{"compound": "cluster of 2 Mn atoms on the 2×1-reconstructed Si(100) surface with one H adsorbed on each dimer atom", "system": "lowest form found, including any reaction with the surface", "method": "r²SCAN+rVV10", "remark": "this method missed its lab check; an atom lies within the surface; the lowest form lies wholly beneath the top layer; it reacts with the surface, and a lower structure may well be missing", "binding energy per atom relative to isolated adatoms (positive = bound) [eV]": 0.16, "per-atom atomisation energy of the adsorbed cluster into gas-phase atoms, leaving the clean slab [eV]": 1.92}
{"compound": "solid Os(C17H29)(CO)2H (C17H29 has SMILES CC(C)c1c[c-](C(C)C)c(C(C)C)c1C(C)C)", "system": "molecular crystal, space group C2/c, 4 formula units per primitive cell, hypothetical packing copied from the Ru analogue, an ordered model of a disordered crystal", "method": "r²SCAN+rVV10//rev-vdW-DF2", "remark": "the same calculation in rev-vdW-DF2 missed its lab check on differences between like compounds", "sublimation energy excluding zero-point and thermal contributions [kJ/mol]": 127.6, "molar enthalpy of sublimation at T = 298 K [kJ/mol]": 123.0}
{"compound": "alpha-Al2O3", "space_group": "R-3c", "system": "Hf on Al's site next to Zr on Al's site, in its lowest form at each charge", "method": "DD-r²SCAN", "remark": "the supercell may bias an open shell's anisotropy; not checked against measurements", "minimum principal component of the elastic dipole tensor, charge state -1, Fermi level at the valence band maximum (positive for expansion) [eV]": 33.1, "elastic dipole P_mid (intermediate eigenvalue, positive for outward expansion of the crystal), charge -1, EF = VBM [eV]": 44.8, "elastic dipole tensor, max. principal value (q = -1, EF at VBM, > 0 for expansion) [eV]": 56.9}
{"compound": "Ni2Si (nickel silicide)", "space_group": "Pnma, #62", "system": "Hf_Si center", "method": "PBEsol on r²SCAN geometries", "remark": "not checked against measurements", "solution energy of Hf relative to bulk Hf and bulk Si [eV]": 1.18}
{"compound": "α-cristobalite SiO2(101) slab bearing 4.9 single silanols (≡Si-OH) per square nanometer of surface", "system": "band of the torsion of OH bonded to Si (the lower in wavenumber of 2 such; one mode per cell) at the reacting site after the step O-Ru(C5H5)(CO)2* + H2O → O-Ru(OH)(CO)2* + CpH (earlier: RuCpEt(CO)2 binds at O-H and loses Et as C2H6), 1.6 nm² cell", "method": "rev-vdW-DF2", "remark": "such values missed their lab check in r2SCAN+rVV10; the product may have lower forms; less sure, as it couples to atoms that were held", "harmonic frequency ω [cm-1]": 574}
{"compound": "initially bare Al(111), then modified (added O: 14.5 per nm²)", "system": "recoil ejection of Al from the surface, kick along the outward normal to the Al atom, which has 9 Al-Al and 3 Al-O bonds to the surface and lies 0.72 Å below the highest atom, 0.83 nm² cell at 0 K, one trajectory after a recoil of 10.19 eV", "method": "r²SCAN molecular dynamics", "potential energy gain after 6.4 fs [eV]": 0.70, "potential energy gain after 13.06 fs [eV]": 0.76, "potential energy gain after 18.69 fs [eV]": 1.18, "potential energy gain after 25.83 fs [eV]": 2.91, "potential energy gain after 32.57 fs [eV]": 4.05, "potential energy gain after 42.06 fs [eV]": 4.15}
{"compound": "SiH3Cl* → SiH2Cl* + H* elementary reaction on Si-terminated IrSi ((011) facet, axes b < a < c) with an Si precoverage of 7.6 per nm²", "system": "1.57 nm² cell", "method": "r²SCAN+rVV10//rev-vdW-DF2", "remark": "not checked against measurements", "reaction energy with each species adsorbed separately [eV]": -1.20}
{"compound": "β-Si3N4(0001) with surface group densities of 6.0 nm⁻² for OH and 6.0 nm⁻² for NH", "system": "etch step (*N)2(*NH)SiF + HF(g) → (*N)2SiF2···*NH2 (HF adding across the Si-N back bond (to *NH)), 1.50 nm² cell", "method": "r²SCAN+rVV10", "remark": "not checked against measurements; the surface is metastable, as it has a lower form", "pre-reaction adsorption energy (negative = favorable) [eV]": -0.63}
{"compound": "surface step CH3C(O)CHCCCH* + O* → CH2C(O)CHCCCH* + OH* on the (100) face of rhodium", "method": "rev-vdW-DF2", "remark": "this method missed its lab check", "activation energy relative to the separately adsorbed reactants [eV]": 0.84}
{"compound": "reaction Co(tmeda)Cl2* → CoCl2* + tmeda* on Si-terminated CoSi2(111) precovered with 6.1 I per nm²", "system": "1.49 nm² cell, tmeda: tetramethylethylenediamine", "method": "optB88-vdW//rev-vdW-DF2", "remark": "the same calculation in rev-vdW-DF2 missed its lab check on clean surfaces' barriers; the layer rearranges into a higher form than its reference, and a lower one may exist; the search may have missed a lower arrangement of the layer; getting through the layer probably has a higher barrier", "transition-state energy referenced to the vapor-phase reactant [eV]": 0.02}
{"compound": "AlN (aluminum nitride)", "system": "Ca_Al center, charge 0, spin 1/2, about Cs symmetry, nucleus: N with 4 Al at 1.86 to 1.90 Å, 2.78 Å from the atom with the most spin, mean of 2 alike", "method": "DFT-HSE06", "¹⁴N Fermi contact hyperfine constant [MHz]": 3.71, "nitrogen-14 anisotropic hyperfine parameter (A∥ − a)/2 [MHz]": 3.29, "quadrupolar coupling constant CQ for nitrogen-14 [MHz]": -0.08, "site spin magnetisation (Voronoi-cell integration) [electrons]": 0.057, "integrated s spin density inside the atomic PAW sphere [electrons]": 0.002, "net p-electron spin within the atom's projector augmented-wave sphere [electrons]": 0.043}
{"compound": "hydroxylated MgO(111), with 13.1 bridging OH per nm²", "system": "reaction O-H* + O-Mg(OH)* → (O)2Mg* + H2O (condensation; following O-H* + MgCp2 → O-Mg(C5H5)* + CpH and then O-Mg(C5H5)* + H2O → O-Mg(OH)* + CpH; the grafted Mg is bonded to one O and two OH of the surface), 0.91 nm² cell", "method": "HSE06-D3(BJ)//r²SCAN+rVV10", "calculated thin-slab band gap including surface states before the reaction [eV]": 3.86, "ε_HOMO of the starting slab relative to the vacuum level [eV]": -5.79, "vacuum-referenced LUMO level of the slab prior to the reaction [eV]": -1.92}
{"compound": "clean GaAs(110) surface after uptake of 13.3 O atoms/nm²", "system": "1.35 nm² cell", "method": "r²SCAN+rVV10", "remark": "a rebuilt layer, which a real surface needn't reach; this method missed its lab check on level shifts", "modification-induced vacuum level shift, measured against the potential deep inside the slab [eV]": 0.39}
{"compound": "pristine anatase TiO2(101)", "system": "surface Ti atom (bonded to 5 O, and to F of the adsorbate; 0.7 Å below the adsorbate-free surface's top heavy atom) beside intact adsorbed XeF2, coverage 0.86 per nm²", "method": "r²SCAN ΔSCF on r²SCAN+rVV10 geometries", "remark": "its lab check passed, but had no case like this; at best metastable, as a reacted form is lower; less sure for a transition metal in a compound", "Ti 2p3/2 core-level shift with respect to the substrate line [eV]": 0.07, "Ti 2p3/2 initial-state shift vs. the substrate line [eV]": -0.15, "final-state (screening) contribution to the Ti 2p3/2 binding energy shift from the substrate line [eV]": 0.22}
{"compound": "GaSb (gallium antimonide)", "system": "Zn_Ga–H_i center, charge 0, C3v symmetry, atom: the defect's H, with 1 Sb and 1 Zn as neighbours", "method": "DFT-r2SCAN", "highest single-atom vibrational wavenumber with all other atoms frozen [cm-1]": 1906, "second-highest vibrational wavenumber from the single-atom partial Hessian (all other atoms frozen) [cm-1]": 284, "Einstein-oscillator wavenumber ν̃_E for one atom vibrating along its axis of smallest force constant in an otherwise rigid lattice [cm-1]": 282}
{"compound": "Cu", "space_group": "Fm-3m, #225", "system": "substitutional Mn-S pair (both on Cu sites), 108-site supercell, 4.43 Å apart, on lattice sites 4.37 Å apart, sharing 2 host neighbours", "method": "DFT-r2SCAN", "remark": "this method missed its lab check on indium's pairs in Cu and Ag", "binding energy of the complex (positive if association is favoured) [eV]": 0.007}